Simulation summary

With DFT-r2SCAN, we obtain for spinel CoNi2S4 a distance between the nearest cobalt and sulfur atoms of 2.19 Å and a distance between the nearest nickel and sulfur atoms of 2.30 Å.

Calculations on orthorhombic Cr2Zr (Cmcm) with DFT-r2SCAN yield a one-dimensional rms displacement of Zr atoms at 298 K of 0.080 Å and a one-dimensional rms displacement of Cr atoms at 298 K of 0.079 Å.

Calculations on p-type carriers in cubic In2Ge2O7 (indium digermanate) (Fd-3m) with r2SCAN + SOC yield a S (300 K, doping 1e+18 cm⁻³) of 801 μV/K, a S (300 K, doping 1e+19 cm⁻³) of 602 μV/K, a S (300 K, doping 1e+20 cm⁻³) of 404 μV/K and a S (300 K, doping 1e+21 cm⁻³) of 207 μV/K.

Calculations on cubic strontium nickelate with r2SCAN+U (remark: may be too low, without LO-TO splitting) yield a maximum phonon frequency of 536 1/cm.

With r2SCAN+U+rVV10, we obtain for tetragonal W2K4OCl10 (I4/mmm) an energy above the ground-state hull of 0.0 meV atom⁻¹ and a density of 3.40 g/cm3.

With HSE06 + SOC, we obtain for electron transport in rhombohedral Pt2KS3 (R-3m) a maximum power factor per unit relaxation time (PF/τ) at 300 K of 11 ×10¹⁰ W/(m K² s), a maximum power factor per unit relaxation time (PF/τ) at 600 K of 28 ×10¹⁰ W/(m K² s) and a maximum power factor per unit relaxation time (PF/τ) at 900 K of 41 ×10¹⁰ W/(m K² s).

With r2SCAN+rVV10 and r2SCAN, we obtain for tetragonal In2Te5 (diindium pentatelluride) (I4/m) an electron Fröhlich coupling constant of 0.600, an e⁻ polaron binding energy of 11 meV, a polaron mass for electrons of 0.39 m_0, a hole–LO-phonon Fröhlich coupling αh of 0.662, a h⁺ polaron binding energy of 12 meV and a m_pol (holes) of 0.46 m_0.

With r2SCAN+U, we obtain for orthorhombic AlCo2O4 (Imma) (at a temperature of 600 K) a phonon thermal conductivity (κph) of 17 W/(m·K), an isotope-pure lattice thermal conductivity (LTC) of 17 W/(m·K), a κph with boundary scattering for 100 nm grains of 11 W/(m·K), a lattice thermal diffusivity αL of 4.4 mm²/s, a CV of 3.94 MJ/(m³ K) and an anharmonic phonon line width in % of frequency (heat-capacity-weighted average) of 1.3.

Calculations on rhombohedral As2TeSe2 (R-3m) with r2SCAN+rVV10 (remark: has imaginary modes; without LO-TO splitting) yield a top zone-centre optical mode of 232 1/cm.

With r2SCAN+U and HSE06, we obtain for FeZr3F15 (R-3c) a clamped-ion dielectric permittivity ε(∞) of 2.62, an ε_ionic of 8.36, a refractive index of 1.62, a birefringence Δn of 0.001, a normal-incidence reflectivity from ε∞ of 0.056 and an electronic polarizability volume of 19.1 Å³ per formula unit.

Calculations on electron transport in zinc orthosilicate phase III with HSE06 + SOC yield a maximum power factor per unit relaxation time (PF/τ) at 300 K of 2.6 ×10¹⁰ W/(m K² s), a maximum power factor per unit relaxation time (PF/τ) at 600 K of 7.2 ×10¹⁰ W/(m K² s) and a maximum power factor per unit relaxation time (PF/τ) at 900 K of 13 ×10¹⁰ W/(m K² s).

Calculations on MnHfF6 (R-3) (at 300 K) with r2SCAN+U yield a cubic-to-harmonic force ratio in percent at classical thermal displacements of 21, a four-phonon scattering as a percentage of all scattering of heat-carrying phonons of 35 and a coherence contribution to lattice thermal conductivity in percent of 24.

With HSE06 + SOC, we obtain for electron transport in tetragonal AlCu2BiSe4 (I-42m) a maximum power factor per unit relaxation time (PF/τ) at 300 K of 4.3 ×10¹⁰ W/(m K² s), a maximum power factor per unit relaxation time (PF/τ) at 600 K of 11 ×10¹⁰ W/(m K² s) and a maximum power factor per unit relaxation time (PF/τ) at 900 K of 22 ×10¹⁰ W/(m K² s).

Calculations on tetragonal SnZn2Se4 (I-4) with r2SCAN+rVV10 (remark: without LO-TO splitting) yield a top zone-centre optical mode of 246 1/cm.

With DFT-r2SCAN, we obtain for BaMgO2 (P3121) (at 600 K) a lattice thermal conductivity κL in the a direction of 2.3 W/(m·K), a lattice thermal conductivity κl in the b direction of 2.3 W/(m·K) and a κL along c of 2.4 W/(m·K).

With r2SCAN+U, we obtain for monoclinic WNiDyNaO6 (P21) (at a temperature of 600 K) a lattice thermal conductivity κL in the a direction of 2.5 W/(m·K), a lattice thermal conductivity κl in the b direction of 2.5 W/(m·K) and a κL along c of 2.1 W/(m·K).

Calculations on electron transport in tetragonal K2PdCl4 (potassium chloropalladite) (P4/mmm) with HSE06 + SOC yield a S (900 K, doping 1e+18 cm⁻³) of -692 μV/K, a S (900 K, doping 1e+19 cm⁻³) of -494 μV/K, a S (900 K, doping 1e+20 cm⁻³) of -298 μV/K and a S (900 K, doping 1e+21 cm⁻³) of -114 μV/K.

Calculations on triclinic V2AuO6 (P-1) with r2SCAN+U and HSE06 yield a static dielectric constant of 12.2.

With HSE06 + SOC, we obtain for electrons in La5YN6 (C2/m) a S (900 K, doping 1e+18 cm⁻³) of -332 μV/K, a S (900 K, doping 1e+19 cm⁻³) of -387 μV/K, a S (900 K, doping 1e+20 cm⁻³) of -210 μV/K and a S (900 K, doping 1e+21 cm⁻³) of -67 μV/K.

Calculations on double perovskite bismuth iron chromium oxide with r2SCAN+U yield a vibrational contribution to the free energy at 50 K of 57 meV atom⁻¹, a vibrational contribution to the free energy at 100 K of 55 meV atom⁻¹, a vibrational contribution to the free energy at 200 K of 43 meV atom⁻¹, a vibrational contribution to the free energy at 298 K of 24 meV atom⁻¹, a vibrational contribution to the free energy at 600 K of -73 meV atom⁻¹ and a vibrational contribution to the free energy at 1000 K of -259 meV atom⁻¹.

With DFT-r2SCAN, we obtain for Chevrel phase Mo6CeS8 (at a temperature of 300 K) (remark: metallic, and in good metals electrons carry most of the heat; the lattice part leaves out scattering by electrons, so may be too high) a lattice thermal conductivity along the a axis within a single 100 nm grain of 2.1 W/(m·K), a κL along b in a single 100 nm grain of 2.1 W/(m·K) and a phonon thermal conductivity in the c direction inside one 100 nm grain of 2.8 W/(m·K).

With HSE06 + SOC, we obtain for electron transport in trigonal Hf2N2S (P-3m1) a S (600 K, doping 1e+18 cm⁻³) of -539 μV/K, a S (600 K, doping 1e+19 cm⁻³) of -343 μV/K, a S (600 K, doping 1e+20 cm⁻³) of -160 μV/K and a S (600 K, doping 1e+21 cm⁻³) of -46 μV/K.

With HSE06 + SOC, we obtain for electron transport in cubic Ir2ZnSe4 (Fd-3m) a S (600 K, doping 1e+18 cm⁻³) of -615 μV/K, a S (600 K, doping 1e+19 cm⁻³) of -417 μV/K, a S (600 K, doping 1e+20 cm⁻³) of -230 μV/K and a S (600 K, doping 1e+21 cm⁻³) of -103 μV/K.

Calculations on trigonal Cd5Te4Se (P3m1) with r2SCAN+rVV10 yield an energy above the ground-state hull of 14 meV atom⁻¹, an E_coh per atom of 2.48 eV/atom, a density of 5.74 g/cm3 and a formation enthalpy with spin-orbit coupling of -0.538 eV/atom.